Simulation summary

DFT-HSE06 predicts that Rh6CoNiAl8 (space group I4/mmm) (remark: doubtful: it includes the strain energy of another functional's geometry) has a ΔH<sub>f</sub> of -1.15 eV/atom. DFT-PBEsol gives monoclinic Ag<sub>3</sub>Au<sub>2</sub>Pd<sub>2</sub>(001) surface (space group C2/m) (12.5 Å film) a vacuum work function of 4.54 eV. DFT (LDA) predicts that TaNbSn2S4Se4 (space group P-1) (remark: doubtful: it includes the strain energy of another functional's geometry) has a NbSnS<sub>2</sub>Se<sub>2</sub>–TaSnS<sub>2</sub>Se<sub>2</sub> mixing energy (C2/m endmembers as reference) of -0.675 meV/atom. DFT-PBEsol gives Sc at the Ba position (site 1 of 3) in hexagonal perovskite Ba<sub>5</sub>O<sub>15</sub>Ta<sub>4</sub> (1 in 5) a calculated maximum bandgap in the neighbourhood of the Fermi energy of 3.215 eV and a calculated gap between the highest occupied and lowest unoccupied levels of 0.000 eV. As measured, undoped Ba5O15Ta4 (layered perovskite type, P-3m1) has a band gap of 3.9 eV (powder). DFT-r2SCAN predicts that a neutral vacant Si site (site 3 of 8) in monoclinic NiSi<sub>8</sub>Ti<sub>5</sub>Zr<sub>2</sub> (space group Pm) (32-atom cell, from the pure elements) has a formation energy of 1.62 eV. DSH gives tetragonal BaIn<sub>2</sub>Te<sub>4</sub> (space group I422) a calculated maximum bandgap in the neighbourhood of the Fermi energy of 1.977 eV and a calculated gap between the highest occupied and lowest unoccupied levels of 1.977 eV. r2SCAN+D3(BJ)-ATM gives a neutral vacant O site (site 1 of 4) in orthorhombic B<sub>2</sub>Ga<sub>2</sub>O<sub>7</sub>Sr (space group Cmcm) (48-atom cell, from the pure elements) a formation energy of 5.64 eV. DFT-r2SCAN gives Mn at the Mg position in hexagonal Cu<sub>2</sub>Mg (space group P6<sub>3</sub>/mmc) (1 in 12) a cell length a of 4.917 Å, a c-axis lattice parameter of 7.992 Å, an avg. dopant–NN distance (16 neighbors) of 2.890 Å and a ΔV/V (per-atom volumes) of -0.599 %. vdW-DF3-opt1 gives a slab model of the (110) surface of Ge<sub>4</sub>MoTi (about 8 Å thick (on the ordered crystal's own axes)) a vacuum work function of 4.40 eV. r2SCAN+rVV10 gives Zr at the Pt position in trigonal PtS<sub>3</sub>Se<sub>5</sub>Sn<sub>3</sub> (space group P3m1) (1 in 4) a cell length a of 3.737 Å, a c-axis lattice parameter of 24.06 Å, an avg. dopant–NN distance (6 neighbors) of 2.665 Å and a ΔV/V (per-atom volumes) of 1.764 %. DFT-PBEsol gives Mg at the Ga position in tetragonal GaNbO<sub>4</sub> (space group I-4) (1 in 4) a cell length a of 6.012 Å, a c-axis lattice parameter of 8.507 Å, an avg. dopant–NN distance (4 neighbors) of 1.935 Å and a ΔV/V (per-atom volumes) of 2.627 %. DFT-r2SCAN predicts that Ni substituting for Pt (site 3 of 4) in Pt9Pd2Au (space group P4/mmm) (1 in 36) has a cell length a of 3.948 Å, a c-axis lattice parameter of 11.79 Å, an avg. dopant–NN distance (12 neighbors) of 2.736 Å and a ΔV/V (per-atom volumes) of -0.424 %. DFT-r2SCAN gives Ti3Rh3Pt3CuPd2 (space group P-1) a mean nearest-neighbour (NN) distance of copper for a coordination number of 12 of 2.711 Å. DFT-HSE06 gives Al substituting for Ga in Ti5Ru4Ga (space group P4/mmm) (1 in 4) a N(E) within ~0.4 eV of E<sub>F</sub> of 0.347 states/eV per atom. rev-vdW-DF2 predicts that Cl substituting for C (site 4 of 7) in Hf3Ta3NbC7 (space group P1) (1 in 14) has a N(E) within ~0.4 eV of E<sub>F</sub> of 0.296 states/eV per atom. rev-vdW-DF2 gives Y substituting for Ba in BaTeSe2 (space group P4mm) (1 in 8) (remark: doubtful: the average over energy may be far from the value at the Fermi level itself, and can even change the other way) a N(E) within ~0.4 eV of E<sub>F</sub> of 0.244 states/eV per atom.